Calculated properties

hydroxylated monoclinic HfO2(-111), with 2.3 terminal OH and 2.3 bridging OH per nm², reaction O-H* + Hf(NEtMe)4 → O-Hf(NEtMe)3* + HNEtMe (Hf(NEtMe)4 = tetrakis(ethylmethylamido)hafnium), 1.31 nm² cell, gas at 10 Pa by transition-state theory on ωB97M-V//r2SCAN+rVV10 (remark: r2SCAN+rVV10 missed its lab check on sticking probabilities) => Arrhenius activation energy of the surface reaction starting from the adsorbed state at 250 °C 0.16 eV, log10 of the rate constant from the adsorbed state in s⁻¹ at 250 °C 10.7, log10 of the backward rate constant (s⁻¹) at 250 °C 3.4, log10 of the reactive sticking probability at 250 °C 0.0
bare W-terminated WC(0001), reaction HfCl4 → HfCl3* + Cl* at a full inhibitor layer of aniline (bound by aniline → C6H6N* + ½ H2; 3.4 per nm²), surface cell area 0.88 nm², p = 10 Pa by transition-state theory on optB88-vdW//r2SCAN+rVV10 (remark: not checked against measurements; the inhibitors move aside, over an unknown barrier; the layer has a lower form; with estimated vibrations) => Arrhenius activation energy of the surface reaction starting from the adsorbed state at 250 °C 1.20 eV, log10 of the rate constant from the adsorbed state in s⁻¹ at 250 °C 1.6, log10 of the backward rate constant (s⁻¹) at 250 °C -7.9, log10 of the reactive sticking probability at 250 °C -7.4
amorphous SiO2 with 4.1 OH per nm², reaction O-H* + RuCpEt(CO)2 → O-RuEt(CO)2* + CpH (RuCpEt(CO)2 = dicarbonyl(cyclopentadienyl)(ethyl)ruthenium) at a full inhibitor layer of acetic acid (bound by AcOH + OH* → C2H3O2* + H2O; 3.4 per nm²), less one molecule per cell,, 1.45 nm² cell, gas at 10 Pa by transition-state theory on rev-vdW-DF2//r2SCAN+rVV10 (remark: not checked against measurements; one patch of a glass that a learned potential made; the slab has a lower form; with estimated vibrations) => Arrhenius activation energy of the surface reaction starting from the adsorbed state at 250 °C 1.35 eV, log10 of the rate constant from the adsorbed state in s⁻¹ at 250 °C -0.8, log10 of the backward rate constant (s⁻¹) at 250 °C 7.5, activation energy from the local Arrhenius slope for gaseous product desorption at 250 °C 0.81 eV, base-10 logarithm of the product desorption rate constant in s⁻¹ at 250 °C 8.7, log10 of the reactive sticking probability at 250 °C -13.9
clean (100) surface of TiN, reaction Mo(CO)6 → Mo(CO)5* + CO* at a full inhibitor layer of CF3COOH (bound by CF3COOH → C2O2F3* + ½ H2; 5.6 per nm²), surface cell area 1.78 nm², p = 10 Pa by transition-state theory on rev-vdW-DF2//r2SCAN+rVV10 (remark: not checked against measurements; a surface atom is drawn up, over an unknown barrier; from a constrained structure, not a true saddle; with estimated vibrations) => Arrhenius activation energy of the surface reaction starting from the adsorbed state at 250 °C 4.94 eV, log10 of the rate constant from the adsorbed state in s⁻¹ at 250 °C -36.9, log10 of the reactive sticking probability at 250 °C -52.0
(2×1)-O/Mo(110) with 1/2 ML of O at 3-fold sites, reaction [C6H6N]* + MoO2Cl2 → Cl* + [C6H6N]MoO2Cl at a full inhibitor layer of aniline (bound by aniline → C6H6N* + ½ H2; 3.9 per nm²), less one molecule per cell,, surface cell area 1.82 nm², p = 10 Pa by transition-state theory on optB88-vdW//r2SCAN+rVV10 (remark: not checked against measurements; a lower path may exist; from a constrained structure, not a true saddle; the top may be a constrained point on the way into the layer; with estimated vibrations) => Arrhenius activation energy of the surface reaction starting from the adsorbed state at 400 °C 1.53 eV, log10 of the rate constant from the adsorbed state in s⁻¹ at 400 °C 2.1, log10 of the reactive sticking probability at 400 °C -3.2
clean Ru(0001), reaction Al(iBu)3 → C12H26Al* + H* (by C-H scission; Al(iBu)3 = triisobutylaluminium) at a full inhibitor layer of butanethiol (bound by BuSH → C4H9S* + ½ H2; 5.7 per nm²), less one molecule per cell,, surface cell area 1.57 nm², p = 10 Pa by transition-state theory on optB88-vdW//r2SCAN+rVV10 (remark: not checked against measurements; an unconfirmed saddle; with estimated vibrations) => Arrhenius activation energy of the surface reaction starting from the adsorbed state at 250 °C 0.85 eV, log10 of the rate constant from the adsorbed state in s⁻¹ at 250 °C 4.8, log10 of the backward rate constant (s⁻¹) at 250 °C 11.5, log10 of the reactive sticking probability at 250 °C -4.6
Si0.5Ge0.5(100) carrying OH on the Si and H on the Ge of each dimer, alternately on either side of the row, reaction O-H* + MoCl5 → O-MoCl4* + HCl, surface cell area 1.22 nm², p = 10 Pa by transition-state theory on HSE06-D3(BJ)//r2SCAN+rVV10 (remark: r2SCAN+rVV10 missed its lab check on sticking probabilities; its electronic state is in doubt; one random arrangement of the alloy) => Arrhenius activation energy of the surface reaction starting from the adsorbed state at 250 °C 0.53 eV, log10 of the rate constant from the adsorbed state in s⁻¹ at 250 °C 7.2
Cu(100) + ½ ML Cl (4-fold hollow, c(2×2)), reaction Ru(tmm)(CO)3 → Ru(tmm)(CO)2* + CO* (and then CO leaves to the gas; Ru(tmm)(CO)3 = tricarbonyl(trimethylenemethane)ruthenium), surface cell area 1.01 nm², p = 10 Pa by transition-state theory on rev-vdW-DF2//r2SCAN+rVV10 (remark: this method missed its lab check on sticking probabilities; a higher saddle may lie on the way) => Arrhenius activation energy of the surface reaction starting from the adsorbed state at 250 °C 1.99 eV, log10 of the rate constant from the adsorbed state in s⁻¹ at 250 °C -6.1, log10 of the backward rate constant (s⁻¹) at 250 °C 6.2, log10 of the reactive sticking probability at 250 °C -20.3
bare Ir(111), reaction [C4H9S]* + HfCl4 → Cl* + [C4H9S]HfCl3 at a full inhibitor layer of butanethiol (bound by BuSH → C4H9S* + ½ H2; 5.7 per nm²), less one molecule per cell,, 1.59 nm² cell, gas at 10 Pa by transition-state theory on r2SCAN+rVV10 (remark: not checked against measurements; from a constrained structure, not a true saddle; the top may be a constrained point on the way into the layer; with estimated vibrations) => Arrhenius activation energy of the surface reaction starting from the adsorbed state at 250 °C 1.60 eV, log10(A / s⁻¹) for the reaction from the adsorbed state at 250 °C 13.5, log10 of the rate constant from the adsorbed state in s⁻¹ at 250 °C -1.9, log10 of the reactive sticking probability at 250 °C -9.6
clean W(110), reaction HfI4 → HfI3* + I* at a full inhibitor layer of ethanol (bound by EtOH → C2H5O* + ½ H2; 6.7 per nm²), less one molecule per cell,, surface cell area 1.48 nm², p = 10 Pa by transition-state theory on r2SCAN+rVV10 (remark: not checked against measurements; from a constrained structure, not a true saddle; the inhibitors move aside, over an unknown barrier; the reference layer relaxed to a lower form; the top may be a constrained point on the way into the layer; with estimated vibrations) => Arrhenius activation energy of the surface reaction starting from the adsorbed state at 250 °C 0.04 eV, log10(A / s⁻¹) for the reaction from the adsorbed state at 250 °C 12.1, log10 of the rate constant from the adsorbed state in s⁻¹ at 250 °C 11.7, log10 of the backward rate constant (s⁻¹) at 250 °C 9.8, log10(r_fwd / s⁻¹) per site at 250 °C, reverse reaction neglected 2.2
amorphous Si3N4 with 4.3×10¹⁴ cm⁻² NH2 and 4.3×10¹⁴ cm⁻² NH, reaction C4H7O2* + H2O → nPrCOOH + OH* at a full inhibitor layer of butanoic acid (bound by nPrCOOH + NH2* → C4H7O2* + NH3; 4.3 per nm²), surface cell area 1.16 nm², p = 10 Pa by transition-state theory on r2SCAN+rVV10 (remark: this method missed its lab check on layers' densities and losses; a higher saddle may lie on the way; a lower path may exist; an unconfirmed saddle; its edge-sharing tetrahedra may be unusually reactive; one patch of a glass that a learned potential made; the slab has a lower form; with estimated vibrations) => Arrhenius activation energy of the surface reaction starting from the adsorbed state at 250 °C 0.99 eV, log10(A / s⁻¹) for the reaction from the adsorbed state at 250 °C 14.7, log10 of the rate constant from the adsorbed state in s⁻¹ at 250 °C 5.2, log10 of the backward rate constant (s⁻¹) at 250 °C 7.1, log10 of the reactive sticking probability at 250 °C -5.1
amorphous Ta2O5 with 4.7 OH per nm², carrying the product of O-H* + Ru(acac)2(CO)2 → O-Ru(acac)(CO)2* + Hacac, reaction Ru(acac)(CO)2* + H2 → RuH(CO)2* + Hacac, 1.27 nm² cell, gas at 10 Pa by transition-state theory on r2SCAN+rVV10 (remark: not checked against measurements; a lower path may exist; one patch of a glass that a learned potential made; the precursor's own reaction is doubtful; the reference surface relaxed to a lower form; the slab has a lower form) => Arrhenius activation energy of the surface reaction starting from the adsorbed state at 250 °C 1.67 eV, log10(A / s⁻¹) for the reaction from the adsorbed state at 250 °C 10.6, log10 of the rate constant from the adsorbed state in s⁻¹ at 250 °C -5.5, log10 of the backward rate constant (s⁻¹) at 250 °C 0.9, log10 of the reactive sticking probability at 250 °C -18.0